{"compound": "(V_O + Cl) near the interface of monolayer WSe2 with an overlying amorphous HfO2 film", "system": "d_int = 2.0 Å (in a-HfO2, from interface #1)", "method": "HISS", "remark": "one site in one model; shallow levels aren't counted", "q (stable for all EF in the 1L-WSe2 gap) [e]": 1}